We ran r2SCAN+rVV10 on the band of the torsion of CH3 bonded to three Ru (one mode per cell) at the reacting site after the step AlMe3 → AlMe2* + Me* on O/Ru(0001) at θ = 1/4 ML, hcp hollow sites, (2×2) (1.0 nm² cell) (remark: not checked against measurements; the product may have lower forms) and found that its IR intensity per cell with the field normal to the surface is 0.0 km/mol. We ran r2SCAN+rVV10 on the Ruddlesden-Popper phase Sr5Hf4O13 (stress-free, space group Cmc21, the ideal Ruddlesden-Popper cell's axes a ≤ b) (remark: not checked against measurements) and found that its mean interoctahedral B–X–B bond angle is 158.5 degrees. We ran optB88-vdW//rev-vdW-DF2 on CH3CH* → CH3* + CH* on Co/Si-terminated CoSi2(110) (remark: not checked against measurements) and found that its ΔE_rxn (species adsorbed separately) is 0.27 eV. We ran rev-vdW-DF2 on cyclo[CCCH2CCHCHCHCH] adsorbed on the mixed Al/Cu termination of θ-CuAl2(101) and found that its shortest C–Al bond length between adsorbate and surface is 1.97 Å, its shortest C–Cu bond length between adsorbate and surface is 2.18 Å and its longest C-C bond length in the adsorbate is 1.52 Å. We ran ωB97X-D3(BJ) on the gas-phase reaction IrF6 + CH3SH → Ir(CH3S)F5 + HF and found that its length of the reacting Ir–F bond in the first reactant is 1.83 Å, its Mayer bond order in reactant 1 of the Ir–F bond involved in the reaction is 0.96, its Hirshfeld charge of Ir in the first reactant is 0.87 e, its second reactant's reacting H–S bond length is 1.34 Å and its MBO(H–S) for the reacting bond in the second reactant is 0.98. When the clean Rh(111) surface after uptake of 5.4 S atoms/nm² (0.75 nm² cell) is calculated with r2SCAN+rVV10 (remark: from a provisional projection; r2SCAN+rVV10's magnetism here may be an artefact), the average back-bond ICOHP to Rh before surface modification (bonds that stay intact, surface Rh that receives 1 added S) is -1.27 eV and the bond-averaged ICOHP for intact back bonds from surface Rh with 1 added S to neighboring Rh, after modification is -1.15 eV. When F_O in amorphous Ga-Zn oxide (Ga:Zn = 1:2) (mean over 4 sites with 1 Ga + 1 Zn around the defect's anion) is calculated with HSE06 hybrid DFT (remark: a learned potential made the glass; not checked against measurements; a lower hop is often missed; one hop doesn't show how mobile it is; the sites that gave a value needn't be typical), the minimum F jump barrier, charge state +1 is 1.59 eV. We ran optB88-vdW//rev-vdW-DF2 on atomic H adsorbed on Ir(111) precovered with 7.8 Cl per nm² (1.03 nm² cell) (remark: the same calculation in rev-vdW-DF2 missed its lab check on clean surfaces; the search may have missed a lower arrangement of the layer) and found that its H2(g)-referenced formation energy is -0.16 eV and its change in E_ads with respect to the pristine surface (positive = less strongly bound) is 0.31 eV. We ran r2SCAN on r2SCAN+rVV10 geometries on the reaction Ge-Ge + HCl → Ge-Cl + H-Ge of one molecule with one Ge-Ge bond in glassy GeSe (at one 2.52 Å bond picked as typical, with the attacked Ge bonded to 4 Ge, and the leaving Ge to 2 Se and 2 Ge at angles of 85°, 114° and 120° to the bond) (remark: barely checked against measurements; a learned potential made the glass; other bonds change too; probably about 0.2 eV too low, to judge by coupled cluster on molecules) and found that its saddle-point energy (isolated molecule + pristine glass taken as zero) is 2.18 eV and its E_act with respect to the molecule's most favorable state next to the bond is 1.35 eV. When NO on Mo(110) with 1.7 preadsorbed C6H6 per nm² (1.75 nm² cell) is calculated with rev-vdW-DF2 (remark: this method missed its lab check on clean surfaces), the chemisorption or physisorption energy (negative if bound) is -3.97 eV. We ran RPBE on r2SCAN geometries on vacancy-mediated migration of osmium in WC (tungsten monocarbide) (space group No. 187) (on C's site, paired with a vacancy of C) (remark: the same calculation in r2SCAN missed its lab check; an upper bound) and found that its Q at fixed vacancy concentration is 2.24 eV. We ran HSE06 hybrid DFT on a lithium dopant on a gallium site neighboring a scandium dopant on a gallium site in wurtzite gallium mononitride (charge -1, spin 1/2, about C1 symmetry, nucleus: Ga with 4 N at 1.93 to 1.95 Å, 1.94 Å from the atom with the most spin, the higher in isotropic coupling's size of 2 such) and found that its e²qQ/h for ⁶⁹Ga is 13.3 MHz, its electric field gradient asymmetry parameter is 0.24, its local spin population from Voronoi analysis is -0.006 electrons, its atomic s spin population ρs (PAW sphere) is -0.006 electrons, its p-orbital spin population in the atom's PAW sphere is -0.011 electrons and its d contribution to the site's PAW-sphere spin magnetisation is 0.009 electrons. We ran r2SCAN meta-GGA on a Zn atom (bonded to 4 O at 1.95 to 1.98 Å) in amorphous ternary oxide containing indium and zinc in a mole ratio of 1 to 2 (defect-free, quenched sample 4) (remark: such values missed their lab check; a learned potential made the glass) and found that its ⁶⁷Zn quadrupolar coupling constant C_Q is -10.1 MHz and its quadrupolar asymmetry parameter ηQ is 0.59. When amorphous TeO2 with one added Co atom (mean over cells' lowest sites) is calculated with PBEsol on r2SCAN geometries (remark: not checked against measurements; a learned potential made the glass; charge or spin leaves the guest in some cells), the (0/-) thermodynamic transition level above the valence band edge is 2.38 eV. When N on O's site in HfZrO4 (space group Pc) (polar orthorhombic phase, Hf and Zr in alternate (001) planes, charge +2, at a 3-fold site of O, C1 symmetry, atom: the defect's N, with 1 O, 1 Hf and 1 Zr as neighbours) is calculated with r2SCAN meta-GGA, the single-atom spring constant k_max along the stiffest direction with all other atoms clamped is 29.4 eV/Å², the on-site IFC (intermediate axis, other atoms fixed) is 22.4 eV/Å² and the minimum principal value of the onsite force-constant tensor Φii (all other atoms clamped) is 5.81 eV/Å². When a Zn atom (with a share of the trapped electrons; neighbours O at 1.97, 2.01 and 2.49 Å; nearest metal Ga at 2.58 Å; 1.67 Å from the defect) at an O vacancy with one H 2.2 Å away (charge -1; as H on metal; the missing O was bonded to 2 Ga and 1 Zn; the metals nearest to the vacant site are Ga at 1.6 Å, Zn at 1.7 Å, Ga at 2.7 Å, Zn at 3.1 Å and Zn at 3.2 Å) in amorphous In-Ga-Zn oxide (In:Ga:Zn = 1:1:2) is calculated with r2SCAN meta-GGA (remark: not checked against measurements; a learned potential made the glass; metals trap two of the electrons, and in HSE06 such forms are almost never as stable as charge +1; includes a lasting rearrangement of the glass; without the cell's charged background, about 0.2 eV higher per unit of positive charge; with the core hole its sign may differ), the initial-state zinc 1s core-electron binding energy minus its mean value in the film without defects is 0.67 eV and the ΔEB(Zn 1s, initial state) with respect to the same site in the defect-free cell is 1.11 eV. We ran r2SCAN ΔSCF on r2SCAN+rVV10 geometries on an O atom (in C2H3O2; bonded to C, and to Ti of the surface; one of 2 alike) of reacted acetic acid (split into C2H3O2 (on Ti) and H (on O)) on pristine rutile TiO2(110) (coverage 0.87 per nm²) (remark: not checked against measurements; other products may be lower) and found that its O 1s XPS chemical shift referenced to the O atom bonded to C in the free AcOH molecule is -0.30 eV, its O 1s BE shift, initial-state part (reference: O bonded to C in gas-phase AcOH) is 2.01 eV and its final-state term of ΔBE(O 1s) vs. gas-phase AcOH (reference O bonded to C) is -2.31 eV. When an antimony dopant on a gallium site in InGaZnO4 (indium gallium zinc oxide) (space group No. 10) (Ga and Zn ordered in rows, charge 0, atom: Sb with 5 O at 2.02 to 2.26 Å, part of the defect) is calculated with HSE06 ΔSCF on r2SCAN geometries (remark: such values missed their lab check, which had only other elements), the Sb 3d BE shift referenced to the antimony-on-gallium defect with charge +2 is -2.47 eV. We ran r2SCAN meta-GGA on an O atom (bonded to 3 In and 1 Zn; 3.19 Å from the defect) at an O vacancy holding one H (charge +1; as H on metal; the missing O was bonded to 3 In; nearest metals In at 2.1 Å, In at 2.3 Å, In at 2.4 Å, Zn at 3.1 Å and In at 3.8 Å) in amorphous ternary oxide containing indium and zinc in a mole ratio of 5 to 1 (remark: not checked against measurements; a learned potential made the glass; without the cell's charged background, about 0.2 eV higher per unit of positive charge; with the core hole its sign may differ) and found that its initial-state oxygen 1s core-electron binding energy minus its mean value in the film without defects is -0.07 eV and its ΔEB(O 1s, initial state) with respect to the same site in the defect-free cell is 0.04 eV. We ran r2SCAN ΔSCF on r2SCAN+rVV10 geometries on a C atom (in C4H13HfN2O; bonded to 3 H and N; one of 4 alike) of the adsorbed product of the step O-Hf(NMe2)3* + H2O → O-Hf(NMe2)2(OH)* + HNMe2 (earlier: Hf(NMe2)4 binds at O-H and loses NMe2 as HNMe2) on (001)-oriented monoclinic HfO2 after surface hydroxylation (7.6 × 10¹⁴ OH/cm² in bridging sites) (coverage 0.95 per nm²) (remark: its lab check passed, but had no case like this; the product may have lower forms) and found that its C 1s core ionization energy (relative to the vacuum level of the surface with no adsorbate, calibrated using one experimental peak) is 290.55 eV. When an ordered monolayer of the carboxylic acid C8H8O2 (R-COOH → RCOO* + H*, R = benzyl, H* on a surface anion) on bare α-Al2O3(0001) (5.11 molecules per nm², 2 per cell) is calculated with optB88-vdW on rev-vdW-DF2 geometries (remark: this kind of calculation missed its lab check; such changes were mostly too negative; includes a rearrangement of the surface), the surface-dipole contribution to the work function change on coating (vacuum-level step, no band bending) is -0.82 eV. We ran rev-vdW-DF2 with HSE06 band edges on a hydrogen interstitial in ordered Ga0.75Al0.25P (space group No. 215) (an ordered alloy, with the pure elements as reservoirs) (remark: a lower state may be missing; not checked against measurements) and found that its formation energy (EF = Eg/2) is 1.53 eV and its lowest-formation-energy charge state at midgap is 1 e. When the etch step (*N)GeF3 + HF(g) → *NH + GeF4(g) (HF breaking the last Ge-N back bond; once the site has reacted with 2 HF; Ge in place of the reacting Si atom; the site also has a dative bond to *NH; the site also has a dative bond to *NH2) on NH2/NH-terminated β-Si3N4(0001) (6.0 NH2/nm², 6.0 NH/nm²) (1.50 nm² cell) is calculated with transition-state theory on rev-vdW-DF2//r2SCAN+rVV10 (remark: r2SCAN+rVV10 missed its lab check on barriers; a higher saddle may lie on the way; other bonds change too; the reference surface relaxed to a lower form), the log10(r/s⁻¹) for barrier crossing per vacant site from the gas at 1 Torr and 250 °C is -5.0, the log10(r/s⁻¹) for barrier crossing per vacant site from the gas at 1 Torr and 600 °C is -1.4, the common logarithm of the rate coefficient in s⁻¹ for crossing the barrier from the adsorbed state at 25 °C is -12.4, the common logarithm of the rate coefficient in s⁻¹ for crossing the barrier from the adsorbed state at 250 °C is -1.1 and the common logarithm of the rate coefficient in s⁻¹ for crossing the barrier from the adsorbed state at 600 °C is 5.0. When an O atom (bonded to 3 In and 1 Zn; 2.54 Å from the defect) at an O vacancy holding two H (charge +2; as one H on metal and a hydroxyl; the missing O was bonded to 3 In and 1 Zn; nearest metals Zn at 1.8 Å, In at 2.2 Å, In at 2.3 Å, In at 2.8 Å and In at 3.0 Å) in amorphous ternary oxide containing indium and zinc in a mole ratio of 1 to 1 is calculated with r2SCAN meta-GGA (remark: such values missed their lab check; a learned potential made the glass; the sign means little, as η is near 1), the oxygen-17 quadrupolar coupling C_Q is -1.68 MHz and the quadrupolar asymmetry parameter ηQ is 0.96. We ran HSE06 on r2SCAN geometries on an H atom (neighbours Ga at 1.55 Å (which has 4 O); nearest O at 2.77 and 2.79 Å) at an O vacancy holding one H (charge +1; as H on metal; the missing O was bonded to 2 Ga and 1 Zn; nearest metals Ga at 1.7 Å, Zn at 3.0 Å, Ga at 3.0 Å, Ga at 3.2 Å and Ga at 3.5 Å) in amorphous ternary oxide containing gallium and zinc in a mole ratio of 2 to 1 (remark: such values missed their lab check, which had only other elements; a learned potential made the glass; includes a lasting rearrangement of the glass) and found that its ²H quadrupole coupling constant C_Q is 0.078 MHz and its quadrupolar asymmetry parameter ηQ is 0.01. When a C atom (bonded to 2 H, C and Ga; C-C 1.53 Å, C-Ga 2.00 Å) of intact adsorbed GaEt3 on bare, unpassivated (-111) surface of the monoclinic polymorph of ZrO2 (coverage 0.75 per nm²) is calculated with HSE06 ΔSCF on r2SCAN+rVV10 geometries (remark: not checked against measurements), the ΔEB(C 1s) vs. C bonded to 2 H, C and Ga in the free GaEt3 molecule is -0.92 eV. When diffusion of the interstitial O along the coincidence interface of RhAl(110) with O-terminated α-quartz SiO2(0001) (matched at 10:6 surface cells, rotated by 0°, SiO2 strained by 0.9% and -1.1%) is calculated with DFT (PBEsol) (remark: the same calculation in r2SCAN missed its lab check; an idealized interface; metastable, as the host can rebuild around the defect; some host atoms leave their sites in the lowest form), the segregation energy relative to the same defect in bulk RhAl (negative = favourable) is -2.58 eV. We ran LAK + Landauer transport on Mo at the Σ3 (112)[1-10] symmetric tilt grain boundary (coherent twin) in bcc W (substituting for W, 1.36 solute atoms per nm²) (remark: the same calculation in r2SCAN missed its lab check on pure metals' clean boundaries; may not be converged) and found that its ΔγGB (specific resistance change from the clean GB) is -0.020 fΩ m², its AR is 1.09 fΩ m², its mean electron reflectance is 44.3 % and its area-normalised Landauer conductance, G/A is 0.4072 ×10¹⁵ S/m². When the gas-phase ion-pair formation e⁻ + Sc(NH2)(OEt)2 → Sc(NH2)(OEt)⁺ + OEt⁻ + e⁻ is calculated with CCSD(T)//ωB97X-D3(BJ) (remark: not checked against measurements), the thermodynamic threshold energy at 0 K is 9.25 eV. We ran r2SCAN+rVV10//rev-vdW-DF2 on solid Ir(C9H15O2)3 (C9H15O2 has SMILES CCCCC(C(C)=O)=C(C)[O-]) (molecular crystal, space group P-1, 2 formula units per primitive cell, hypothetical packing copied from the Co analogue) (remark: the same calculation in rev-vdW-DF2 missed its lab check on differences between like compounds) and found that its static sublimation energy without vibrational contributions is 208.8 kJ/mol and its enthalpy of sublimation at 298 K, estimated as the static sublimation energy minus 2RT is 203.9 kJ/mol. We ran r2SCAN on r2SCAN+rVV10 geometries on an O atom (in CHO2; bonded to C, and to Ga of the surface; one of 2 alike) of reacted HCOOH (split into CHO2 (on Ga) and H (on O)) on adsorbate-free β-Ga2O3(010) (coverage 0.73 per nm²) (remark: the surface is metastable, as it has a lower form; other products may be lower) and found that its ground-state partial charge on O from Bader analysis is -1.22 e, its Bader atomic charge q(O) in the core-hole final state, hole charge counted is -0.70 e, its core-hole-induced increase in the adsorbate's Bader electron count (overestimates CT) is 0.23 and its peak-to-peak variation of the initial-state oxygen 1s shift among like atoms is 0.25 eV. We ran HSE06 hybrid DFT on a beryllium dopant on a gallium site neighboring a hydrogen interstitial in zinc-blende gallium(III) antimonide (in its lowest form at each charge) (remark: not checked against measurements) and found that its relaxation volume ΔV_rel of the 0 charge state is -2.1 Å3, its slope of the defect formation energy versus biaxial strain in the (001) plane (tensile positive) for charge state 0 is 8 meV/%, its dE_f/dε for uniaxial stress ∥ [110] (ε > 0 in tension, q = 0, min. over orientations) is -4 meV/% and its strain derivative of the defect formation energy for uniaxial stress along [110] (tensile strain positive), charge state 0, maximum over defect orientations is 12 meV/%.